formula & space group & functional & result \\
\hline
palladium diphosphide (PdP$_2$) & C2/c & HSE06 & HSE06 hole complexity factor 10.3; HSE06 hole effective mass along the lightest direction 0.42 m_e; largest eigenvalue of the HSE06 hole effective mass tensor 9.92 m_e; smallest HSE06-calculated vertical energy distance from the hole band to the next band near the VB edge 0.59 eV; assured HSE06 complexity factor for holes 7.2; assured hole DOS mass m$_{dh}$ calculated with the HSE06 hybrid functional 2.35 m_e \\
BaAg2GeS4 & I-42m & HSE06 & HSE06 hole complexity factor 1.0; HSE06 hole effective mass along the lightest direction 0.48 m_e; largest eigenvalue of the HSE06 hole effective mass tensor 0.84 m_e; smallest HSE06-calculated vertical energy distance from the hole band to the next band near the VB edge 1.39 eV; assured HSE06 complexity factor for holes 1.0; assured hole DOS mass m$_{dh}$ calculated with the HSE06 hybrid functional 0.56 m_e \\
Be$_4$MgSe$_2$S$_3$ & P3m1 & HSE06 & HSE06 hole complexity factor 1.7; HSE06 hole effective mass along the lightest direction 0.47 m_e; smallest HSE06-calculated vertical energy distance from the hole band to the next band near the VB edge 0.17 eV; assured HSE06 complexity factor for holes 1.7; assured hole DOS mass m$_{dh}$ calculated with the HSE06 hybrid functional 0.98 m_e \\
ZrBe$_4$N$_4$ & P4/nbm & HSE06 & HSE06 hole complexity factor 7.8; HSE06 hole effective mass along the lightest direction 0.17 m_e; largest eigenvalue of the HSE06 hole effective mass tensor 5.72 m_e; smallest HSE06-calculated vertical energy distance from the hole band to the next band near the VB edge 0.48 eV; assured HSE06 complexity factor for holes 7.1; assured hole DOS mass m$_{dh}$ calculated with the HSE06 hybrid functional 1.73 m_e \\
ordered MgTe$_{0.5}$Se$_{0.5}$ & P$\bar{4}$m2 & HSE06 & HSE06 hole complexity factor 0.9; HSE06 hole effective mass along the lightest direction 0.58 m_e; largest eigenvalue of the HSE06 hole effective mass tensor 1.59 m_e; smallest HSE06-calculated vertical energy distance from the hole band to the next band near the VB edge 0.17 eV; assured HSE06 complexity factor for holes 0.9; assured hole DOS mass m$_{dh}$ calculated with the HSE06 hybrid functional 0.68 m_e \\
Be$_3$ZnSe$_4$ & P3m1 & HSE06 & HSE06 hole complexity factor 1.6; HSE06 hole effective mass along the lightest direction 0.39 m_e; largest eigenvalue of the HSE06 hole effective mass tensor 11.92 m_e; smallest HSE06-calculated vertical energy distance from the hole band to the next band near the VB edge 0.22 eV; assured HSE06 complexity factor for holes 1.6; assured hole DOS mass m$_{dh}$ calculated with the HSE06 hybrid functional 0.80 m_e \\
trizinc dinitride (Zn$_3$N$_2$) & Ia$\bar{3}$ & HSE06 & HSE06 hole complexity factor 2.8; HSE06 hole effective mass along the lightest direction 1.09 m_e; largest eigenvalue of the HSE06 hole effective mass tensor 1.09 m_e; smallest HSE06-calculated vertical energy distance from the hole band to the next band near the VB edge 0.01 eV; assured HSE06 complexity factor for holes 2.8; assured hole DOS mass m$_{dh}$ calculated with the HSE06 hybrid functional 2.18 m_e \\
AlBeMgAgTe$_4$ & I$\bar{4}$ & HSE06 & HSE06 hole complexity factor 1.1; HSE06 hole effective mass along the lightest direction 0.59 m_e; largest eigenvalue of the HSE06 hole effective mass tensor 0.64 m_e; smallest HSE06-calculated vertical energy distance from the hole band to the next band near the VB edge 0.01 eV; assured HSE06 complexity factor for holes 1.1; assured hole DOS mass m$_{dh}$ calculated with the HSE06 hybrid functional 0.66 m_e \\
ordered Mg$_{5.75}$Zn$_{0.25}$SbAsN$_2$ & P4/mmm & HSE06 & HSE06 hole complexity factor 1.4; HSE06 hole effective mass along the lightest direction 0.36 m_e; largest eigenvalue of the HSE06 hole effective mass tensor 0.72 m_e; smallest HSE06-calculated vertical energy distance from the hole band to the next band near the VB edge 0.03 eV; assured HSE06 complexity factor for holes 1.4; assured hole DOS mass m$_{dh}$ calculated with the HSE06 hybrid functional 0.52 m_e \\
HfThN$_2$Te & I$\bar{4}$m2 & HSE06 & HSE06 hole complexity factor 11.3; HSE06 hole effective mass along the lightest direction 0.39 m_e; largest eigenvalue of the HSE06 hole effective mass tensor 33.41 m_e; smallest HSE06-calculated vertical energy distance from the hole band to the next band near the VB edge 0.06 eV; assured HSE06 complexity factor for holes 7.3; assured hole DOS mass m$_{dh}$ calculated with the HSE06 hybrid functional 2.11 m_e \\
magnesium silicon diphosphide (MgSiP$_2$) & Pna2$_1$ & HSE06 & HSE06 hole complexity factor 1.5; HSE06 hole effective mass along the lightest direction 0.27 m_e; largest eigenvalue of the HSE06 hole effective mass tensor 1.89 m_e; smallest HSE06-calculated vertical energy distance from the hole band to the next band near the VB edge 0.14 eV; assured HSE06 complexity factor for holes 1.5; assured hole DOS mass m$_{dh}$ calculated with the HSE06 hybrid functional 0.78 m_e \\
BeZn$_2$CdTe$_4$ & I$\bar{4}$2m & HSE06 & HSE06 hole complexity factor 1.6; HSE06 hole effective mass along the lightest direction 0.46 m_e; largest eigenvalue of the HSE06 hole effective mass tensor 0.46 m_e; smallest HSE06-calculated vertical energy distance from the hole band to the next band near the VB edge 0.02 eV; assured HSE06 complexity factor for holes 1.6; assured hole DOS mass m$_{dh}$ calculated with the HSE06 hybrid functional 0.62 m_e \\
Ga$_2$CdP$_4$H$_4$ & I$\bar{4}$ & HSE06 & HSE06 hole complexity factor 1.1; HSE06 hole effective mass along the lightest direction 0.78 m_e; largest eigenvalue of the HSE06 hole effective mass tensor 0.86 m_e; smallest HSE06-calculated vertical energy distance from the hole band to the next band near the VB edge 0.05 eV; assured HSE06 complexity factor for holes 1.1; assured hole DOS mass m$_{dh}$ calculated with the HSE06 hybrid functional 0.88 m_e \\
AlBe$_2$AgTe$_4$ & I$\bar{4}$ & HSE06 & HSE06 hole complexity factor 0.8; HSE06 hole effective mass along the lightest direction 0.47 m_e; largest eigenvalue of the HSE06 hole effective mass tensor 0.54 m_e; smallest HSE06-calculated vertical energy distance from the hole band to the next band near the VB edge 0.06 eV; assured HSE06 complexity factor for holes 0.8; assured hole DOS mass m$_{dh}$ calculated with the HSE06 hybrid functional 0.44 m_e \\
AlIn$_2$P$_3$ & Cc & HSE06 & HSE06 hole complexity factor 1.7; HSE06 hole effective mass along the lightest direction 0.57 m_e; largest eigenvalue of the HSE06 hole effective mass tensor 0.65 m_e; smallest HSE06-calculated vertical energy distance from the hole band to the next band near the VB edge 0.02 eV; assured HSE06 complexity factor for holes 1.7; assured hole DOS mass m$_{dh}$ calculated with the HSE06 hybrid functional 0.88 m_e \\
BeZnMg$_2$Te$_4$ & I$\bar{4}$ & HSE06 & HSE06 hole complexity factor 1.9; HSE06 hole effective mass along the lightest direction 0.63 m_e; largest eigenvalue of the HSE06 hole effective mass tensor 0.65 m_e; smallest HSE06-calculated vertical energy distance from the hole band to the next band near the VB edge 0.00 eV; assured HSE06 complexity factor for holes 1.9; assured hole DOS mass m$_{dh}$ calculated with the HSE06 hybrid functional 0.99 m_e \\
Ca$_2$SbI & R$\bar{3}$m & HSE06 & HSE06 hole complexity factor 1.0; HSE06 hole effective mass along the lightest direction 0.46 m_e; largest eigenvalue of the HSE06 hole effective mass tensor 1.76 m_e; smallest HSE06-calculated vertical energy distance from the hole band to the next band near the VB edge 0.29 eV; assured HSE06 complexity factor for holes 1.0; assured hole DOS mass m$_{dh}$ calculated with the HSE06 hybrid functional 0.61 m_e \\
Ag2HgGeSe3S & Cm & HSE06 & HSE06 hole complexity factor 1.2; HSE06 hole effective mass along the lightest direction 0.28 m_e; largest eigenvalue of the HSE06 hole effective mass tensor 2.51 m_e; smallest HSE06-calculated vertical energy distance from the hole band to the next band near the VB edge 0.05 eV; assured HSE06 complexity factor for holes 1.2; assured hole DOS mass m$_{dh}$ calculated with the HSE06 hybrid functional 0.63 m_e \\
Mg$_2$CaTe$_3$ & P6$_3$/mmc & HSE06 & HSE06 hole complexity factor 1.2; HSE06 hole effective mass along the lightest direction 0.41 m_e; largest eigenvalue of the HSE06 hole effective mass tensor 0.98 m_e; smallest HSE06-calculated vertical energy distance from the hole band to the next band near the VB edge 0.00 eV; assured HSE06 complexity factor for holes 1.2; assured hole DOS mass m$_{dh}$ calculated with the HSE06 hybrid functional 0.77 m_e \\
SrBe2P2 & I4/mmm & HSE06 & HSE06 hole complexity factor 2.1; HSE06 hole effective mass along the lightest direction 0.31 m_e; largest eigenvalue of the HSE06 hole effective mass tensor 1.68 m_e; smallest HSE06-calculated vertical energy distance from the hole band to the next band near the VB edge 0.05 eV; assured HSE06 complexity factor for holes 2.1; assured hole DOS mass m$_{dh}$ calculated with the HSE06 hybrid functional 0.70 m_e \\
Be$_2$MgN$_2$ & P$\bar{3}$m1 & HSE06 & HSE06 hole complexity factor 1.7; HSE06 hole effective mass along the lightest direction 1.02 m_e; largest eigenvalue of the HSE06 hole effective mass tensor 2.73 m_e; smallest HSE06-calculated vertical energy distance from the hole band to the next band near the VB edge 0.01 eV; assured HSE06 complexity factor for holes 1.7; assured hole DOS mass m$_{dh}$ calculated with the HSE06 hybrid functional 1.85 m_e \\
ordered BeSe$_{0.5}$S$_{0.5}$ & I$\bar{4}$2d & HSE06 & HSE06 hole complexity factor 1.1; HSE06 hole effective mass along the lightest direction 0.66 m_e; largest eigenvalue of the HSE06 hole effective mass tensor 0.73 m_e; smallest HSE06-calculated vertical energy distance from the hole band to the next band near the VB edge 0.03 eV; assured HSE06 complexity factor for holes 1.1; assured hole DOS mass m$_{dh}$ calculated with the HSE06 hybrid functional 0.76 m_e \\
zinc-blende AlAs & F-43m & HSE06 & HSE06 hole complexity factor 2.1; HSE06 hole effective mass along the lightest direction 0.56 m_e; largest eigenvalue of the HSE06 hole effective mass tensor 0.56 m_e; smallest HSE06-calculated vertical energy distance from the hole band to the next band near the VB edge 0.00 eV; assured HSE06 complexity factor for holes 2.1; assured hole DOS mass m$_{dh}$ calculated with the HSE06 hybrid functional 0.92 m_e \\
ordered In$_{0.5}$Al$_{0.5}$P & Pmn2$_1$ & HSE06 & HSE06 hole complexity factor 4.2; HSE06 hole effective mass along the lightest direction 0.19 m_e; largest eigenvalue of the HSE06 hole effective mass tensor 19.45 m_e; smallest HSE06-calculated vertical energy distance from the hole band to the next band near the VB edge 0.10 eV; assured HSE06 complexity factor for holes 4.2; assured hole DOS mass m$_{dh}$ calculated with the HSE06 hybrid functional 1.17 m_e \\